{"compound": "ScAgCr2O8", "space_group": "I-4m2", "system": "at 7.5 GPa", "method": "PBEsol", "calculated direct gap Eg,dir [eV]": 0.360}
{"compound": "YNiAs", "space_group": "P63mc", "system": "lattice parameters set to YPdAs values", "method": "HSE06", "remark": "doubtful", "N(E) within ~0.2 eV of EF [states/eV per atom]": 0.282}